DFT results

| compound | system | functional | remark | result |
|---|---|---|---|---|
| an isolated pair of neutral Br and Cs atoms | lowest electronic state found, head-on collision, by centre-of-mass energy | scalar-relativistic PBE0 | not checked against measurements | closest-approach distance at 1000 eV 0.690 Å; closest-approach distance at 3000 eV 0.4839 Å |
| isolated neutral Li–V atom pair | lowest-energy state found, zero impact parameter, as a function of c.m. collision energy | scalar-relativistic PBE0 | not checked against measurements | closest-approach distance at 1000 eV 0.2555 Å; closest-approach distance at 3000 eV 0.1415 Å |
| isolated neutral B–Fe atom pair | lowest-energy state found, zero impact parameter, as a function of c.m. collision energy | scalar-relativistic CCSD(T) | not checked against measurements | closest-approach distance at 1000 eV 0.3128 Å; closest-approach distance at 3000 eV 0.1919 Å |
| an isolated pair of neutral Cu and Ge atoms | lowest electronic state found, head-on collision, by centre-of-mass energy | scalar-relativistic PBE0 | not checked against measurements | closest-approach distance at 1 eV 1.717 Å; closest-approach distance at 3 eV 1.624 Å; closest-approach distance at 10 eV 1.445 Å; closest-approach distance at 30 eV 1.232 Å; closest-approach distance at 100 eV 0.995 Å; closest-approach distance at 300 eV 0.785 Å |
| isolated neutral In–Hf atom pair | lowest-energy state found, zero impact parameter, as a function of c.m. collision energy | scalar-relativistic ωB97M-V | not checked against measurements; lacks spin-orbit coupling, which matters here | closest-approach distance at 1 eV 2.218 Å; closest-approach distance at 3 eV 2.062 Å; closest-approach distance at 10 eV 1.808 Å; closest-approach distance at 30 eV 1.535 Å; closest-approach distance at 100 eV 1.228 Å |
| system of two uncharged Na atoms in free space | lowest-energy state found, zero impact parameter, as a function of c.m. collision energy | scalar-relativistic Hartree-Fock | not checked against measurements | closest-approach distance at 1 eV 2.149 Å; closest-approach distance at 3 eV 1.675 Å; closest-approach distance at 10 eV 1.290 Å; closest-approach distance at 30 eV 1.035 Å; closest-approach distance at 100 eV 0.788 Å; closest-approach distance at 300 eV 0.517 Å |
| isolated neutral Cu–Lu atom pair | lowest-energy state found, zero impact parameter, as a function of c.m. collision energy | scalar-relativistic ωB97M-V | not checked against measurements | closest-approach distance at 1 eV 1.897 Å; closest-approach distance at 3 eV 1.776 Å; closest-approach distance at 10 eV 1.553 Å; closest-approach distance at 30 eV 1.321 Å; closest-approach distance at 100 eV 1.069 Å; closest-approach distance at 300 eV 0.852 Å |
| isolated neutral Ni–Zr atom pair | lowest-energy state found, zero impact parameter, as a function of c.m. collision energy | scalar-relativistic Hartree-Fock | not checked against measurements | closest-approach distance at 10 eV 1.591 Å; closest-approach distance at 30 eV 1.279 Å; closest-approach distance at 100 eV 1.015 Å; closest-approach distance at 300 eV 0.801 Å; closest-approach distance at 1000 eV 0.600 Å; closest-approach distance at 3000 eV 0.4189 Å |
| isolated neutral S–In atom pair | lowest-energy state found, zero impact parameter, as a function of c.m. collision energy | scalar-relativistic ωB97M-V | not checked against measurements | closest-approach distance at 1000 eV 0.567 Å; closest-approach distance at 3000 eV 0.3842 Å |
| isolated neutral C–Ba atom pair | lowest-energy state found, zero impact parameter, as a function of c.m. collision energy | scalar-relativistic LDA | not checked against measurements | closest-approach distance at 1000 eV 0.4386 Å; closest-approach distance at 3000 eV 0.279 Å |
| isolated neutral Co–Ta atom pair | lowest-energy state found, zero impact parameter, as a function of c.m. collision energy | scalar-relativistic ωB97M-V | not checked against measurements | closest-approach distance at 300 eV 0.841 Å; closest-approach distance at 1000 eV 0.639 Å; closest-approach distance at 3000 eV 0.4648 Å |
| isolated neutral Mg–Ge atom pair | lowest-energy state found, zero impact parameter, as a function of c.m. collision energy | scalar-relativistic MP2 | not checked against measurements | closest-approach distance at 1000 eV 0.4557 Å; closest-approach distance at 3000 eV 0.3018 Å |